- clean W(110) surface, MoCl5 adsorbed on a full inhibitor layer of butylphosphonic acid (bound by BuPO3H2 → PC4H10O3* + ½ H2; 5.4 per nm²), slab cell with a surface area of 1.48 nm²: r2SCAN+rVV10 (remark: not checked against measurements; the adsorbed precursor is ionized, so this holds only at about one per cell) molecular adsorption energy (negative if bound) -2.08 eV
- gaseous TeO2Cl, name: chlorodioxotellurium: ωB97X-D3(BJ) Hirshfeld charge of the tellurium atom 0.70 e, lowest net atomic charge on O from Hirshfeld population analysis -0.40 e, maximum O partial atomic charge (Hirshfeld) -0.17 e, Hirshfeld charge of the chlorine atom -0.13 e, Te Hirshfeld spin population 0.06, lowest Hirshfeld spin population on a single O atom 0.06
- amorphous oxide with a metal composition of In:Ga:Zn = 1:3:6, O atom (bonded to 1 In, 1 Ga and 1 Zn at 1.82 to 2.03 Å), non-defective cell, melt-quench realization 4: LAK on r2SCAN geometries (remark: such values missed their lab check; a learned potential made the glass) C_Q (e²qQ/h) of ¹⁷O 5.84 MHz
- OH-terminated amorphous HfO2 (6.7 OH nm⁻²), reaction O-H* + Ru(tmm)(CO)3 → O-Ru(CO)3(tmm·H)* (Ru(tmm)(CO)3 = tricarbonyl(trimethylenemethane)ruthenium) at a full inhibitor layer of 3-hexyne (bound by hexyne + H* → C6H11*; 2.5 per nm²), less one molecule per cell,, supercell area 1.19 nm², p_gas = 10 Pa: transition-state theory on rev-vdW-DF2//r2SCAN+rVV10 (remark: not checked against measurements; from a constrained structure, not a true saddle; one patch of a glass that a learned potential made; the true top may be higher; with estimated vibrations) Arrhenius activation energy referenced to the adsorbed state at 250 °C 1.36 eV, base-10 logarithm of the unimolecular rate constant from the adsorbed state in s⁻¹ at 250 °C -1.2, log10(k_rev/s⁻¹) at 250 °C 5.9, log10(r_fwd / s⁻¹) per site at 250 °C, reverse reaction neglected -9.0
- free-standing (-111) slab of monoclinic (P21/c) HfO2 with 6 cation layers, clean surfaces, 1 Ba substituting for Hf and 1 O vacancy per 44 Å² cell, dopants in the surface cation layer: one-shot HSE06 on r2SCAN+rVV10 orbitals and geometries (remark: not checked against measurements; the k-mesh can miss a band edge) ionization energy of the surface near the dopants 5.69 eV, IE (face away from the dopants) 7.60 eV, χ (dopant-side surface) 0.66 eV, electron affinity (EA) at the face farther from the dopants 2.57 eV, computed bandgap energy (counting any surface states) 5.03 eV
- monoclinic Hf0.5Zr0.5O2, space group P21/c, with Sn substituted on 6.25% of the cation sublattice, εxx = εyy = 0% referred to the polar phase's (001) plane, this phase's own lowest-energy orientation, one SQS realization, Hf15Zr15Sn2O64: r2SCAN+rVV10 ρ 8.004 g/cm^3, effective polar phonon frequency 348 cm⁻¹
- InGaZnO4 (amorphous, low density, 5.24 g/cm³), O atom (neighbours Zn at 1.92 Å (which has 3 O), In at 2.12 Å (5 O), In at 2.22 Å (5 O), In at 2.33 Å (6 O); 2.38 Å from the defect) at an O vacancy holding two H (charge +1; as two H on metals; the missing O was bonded to 2 In and 2 Zn; nearest metals In at 2.0 Å, In at 2.2 Å, Zn at 2.2 Å, Zn at 2.3 Å and Ga at 3.4 Å): LAK on r2SCAN geometries (remark: a learned potential made the glass; this form is never the stable one in HSE06) ¹⁷O Fermi contact term -40.9 MHz, principal ¹⁷O HFCC (smallest in magnitude) -18.8 MHz, principal ¹⁷O hyperfine coupling constant of intermediate magnitude -19.2 MHz, principal value of A(¹⁷O) with the largest magnitude -84.8 MHz
- aluminum nitride (P63mc), wurtzite phase, under pure shear stress on the (0001) plane in the [2-1-10] direction: r²SCAN ΔV/V0 at shear strain γ = 1.4% 0.0 %, ΔV/V0 at shear strain γ = 3.5% 0.0 %, ΔV/V0 at shear strain γ = 7% 0.0 %, ΔV/V0 at shear strain γ = 10.5% -0.1 %, ΔV/V0 at shear strain γ = 14% -0.3 %, ΔV/V0 at shear strain γ = 17.5% -0.5 %
- an O vacancy near the interface of amorphous ZrO2 on amorphous Al2O3, 4.1 Å into the amorphous ZrO2 from interface 2, at a site bonded to 3 Zr, Fermi level at the VBM of amorphous ZrO2, against O2 molecules: HISS (remark: one site in one model; not converged with the cell's size; a lower structure may be missing; not checked against measurements) defect formation energy in charge state +2 -3.78 eV
- wurtzite Al0.67Sc0.33N with Mg on 4.17% of the cation sites and Si on 4.17% of the cation sites, stress-free, one quasi-random Al28Sc16Si2Mg2N48 cell: r2SCAN+rVV10 (remark: not checked against measurements) a-axis lattice constant 3.263 Å, lattice constant c 5.008 Å
- β-Si3N4(0001) covered with NH2 (6.0 nm⁻²) and NH (6.0 nm⁻²), band of the antisymmetric N-H stretch of weakly hydrogen-bonded NH2 bonded to Si (2 modes per cell) at the reacting site after the step N-MoF5* + N2H4 → N-MoF4(NHNH2)* + HF (earlier: MoF6 binds at N-H and loses F as HF; one surface proton had also moved), A_cell = 1.5 nm²: r2SCAN+rVV10 (remark: not checked against measurements; the product may have lower forms) infrared intensity per cell for polarization perpendicular to the surface 3.8 km/mol
- gaseous (SiMeCl2)2, name: 1,1,2,2-tetrachloro-1,2-dimethyldisilane: r2SCAN-D4//ωB97X-D3(BJ) adiabatic ionization energy (AIE) 8.77 eV
- bimolecular gas-phase addition step SiH2Cl2 + MoO2Cl2 → MoO(SiH2ClO)Cl3: r2SCAN-D4//ωB97X-D3(BJ) (remark: not checked against measurements) heat of reaction ΔH at 298 K -26.2 kJ mol⁻¹
- Ge atom dissolved interstitially in amorphous Si3N4, charge q = +2, EF − E_VBM = Eg/2, mean of the per-cell minimum-energy sites: PBEsol on r2SCAN geometries (remark: not checked against measurements; a learned potential made the glass; the guest binds to a flaw of the glass in some cells) heat of solution relative to bulk Ge 2.44 eV, solution energy referenced to the isolated Ge atom -1.71 eV
- amorphous In-Ga-Zn oxide (In:Ga:Zn = 5:1:6), Zn atom (neighbours O at 1.93, 1.94, 2.05 and 2.38 Å; nearest metal In at 3.01 Å; 1.83 Å from the defect) at an O vacancy (charge +1; the missing O was bonded to 1 In and 3 Zn; nearest metals Zn at 1.8 Å, In at 2.0 Å, Zn at 2.5 Å, Zn at 2.8 Å and Zn at 3.7 Å): LAK on r2SCAN geometries (remark: not checked against measurements; a learned potential made the glass; it may ionize in a larger cell; the isotropic part lacks core polarization; this form is never the stable one in HSE06) ⁶⁷Zn Fermi contact coupling constant 83.0 MHz, ⁶⁷Zn hyperfine principal value (smallest in magnitude) 75.0 MHz, intermediate-magnitude principal value of the ⁶⁷Zn hyperfine tensor 77.0 MHz, largest-magnitude principal value of the ⁶⁷Zn hyperfine tensor 97.0 MHz
- interstitial B at the Si-terminated CoSi2(111)/Ru(0001) coincidence interface, 0.86 nm² of interface per solute atom, supercell with 7:13 surface cells, rotation angle 5.2°, in-plane strains in Ru of 2% and 2%: RPBE (remark: the same calculation in r2SCAN missed its lab check; an idealized interface, with no sites tried inside the Ru; the conductor would break within itself first) solute-induced change in the work of separation per solute atom in the Rice-Wang model, solute on the Ru side after fracture (negative = embrittling) 0.04 eV
- reaction C6H6* → cyclo[CCHCHCHCHCH]* + H* on Si-terminated tetragonal MoSi2(112) precovered with 16.9 Si per nm², lateral cell area: 1.24 nm²: harmonic transition-state theory on r2SCAN+rVV10//rev-vdW-DF2 (remark: the same calculation in rev-vdW-DF2 missed its lab check on clean surfaces' barriers; the layer has a lower arrangement that the search missed; the surface itself rearranges; counts from the reactant's rearranged layer; the top may be too high, as its layer is in a higher form than the reactant's) log10 of the reaction probability per incident gas molecule at 300 °C -7.7
- gas-phase ligand exchange Ru(MeCp)2 + AlH3 → RuH(MeCp) + AlH2(MeCp): PBE0-D3(BJ)//ωB97X-D3(BJ) (remark: not checked against measurements) heat of reaction ΔH at 298 K 270.2 kJ mol⁻¹
- Si-terminated PtSi(011) slab (axes b < a < c) carrying adsorbed CHNH: r2SCAN+rVV10//rev-vdW-DF2 (remark: the same calculation in rev-vdW-DF2 missed its lab check) ΔE_form with CH4, NH3 and H2 gases as the energy reference 1.48 eV
- polar orthorhombic (Pca21) Hf0.5Zr0.5O2 with Sc on 6.25% of the cation sites and F on 3.12% of the anion sites, stress-free, one quasi-random Hf15Zr15Sc2O62F2 cell, single domain, axis 1 the long one and 3 along the polarization as counted from fluorite: HSE (remark: not checked against measurements) elastic stiffness constant C11 360 GPa, elastic stiffness constant C22 403 GPa, elastic stiffness constant C33 400 GPa, elastic stiffness constant C23 130 GPa, elastic stiffness constant C13 100 GPa, elastic stiffness constant C12 136 GPa
- pseudomorphic Mg/W(100): GGA-PBEsol (remark: the same calculation in r2SCAN+rVV10 missed its lab check on wetting) formation energy per atom of monolayer 1 relative to the unstrained bulk metal (negative = wetting) -1.37 eV, ΔEf (ML 2) per atom vs. unstrained bulk metal 0.02 eV, ΔEf (ML 3) per atom vs. unstrained bulk metal 0.04 eV, change in surface energy on adding the first monolayer, relative to the bulk metal -2.20 J/m2, binding energy per atom of the first monolayer relative to free atoms (positive = bound) 3.08 eV, overlayer-to-subsurface energy difference per atom, E_sub − E_surf, for the first ML capped by one substrate layer 3.64 eV
- gas-phase reaction Ti(OMe)4(py) → Ti(OMe)4 + pyridine, py: pyridine: PBE0-D3(BJ) Ti-L bond length in the reactant (L = leaving ligand, bound through N) 2.362 Å, total Wiberg-Mayer bond order to the leaving ligand 0.23, relaxed bond force constant k_relaxed for the bond that dissociates 57 N/m, QTAIM charge of the leaving ligand in the reactant 0.06 e, electronic bond dissociation energy without fragment relaxation 90 kJ mol⁻¹
- non-crystalline In-Ga oxide of metal composition In:Ga = 1:1, Ga atom (bonded to 4 O; 2.86 Å from the defect) at an O vacancy holding one H (charge -1; as H on metal; the missing O was bonded to 2 In and 1 Ga; nearest metals Ga at 1.7 Å, In at 2.3 Å, In at 2.4 Å, Ga at 3.1 Å and In at 3.2 Å): HSE06 on r2SCAN geometries (remark: such values missed their lab check; a learned potential made the glass; metals trap two of the electrons, and in HSE06 such forms are almost never as stable as charge +1) nuclear quadrupole coupling constant C_Q of ⁷¹Ga 21.4 MHz
- gas-phase DEA reaction GeF3Br + e⁻ → GeF3 + Br⁻: r2SCAN-D4//ωB97X-D3(BJ) (remark: not checked against measurements) thermochemical onset at 0 K 0.04 eV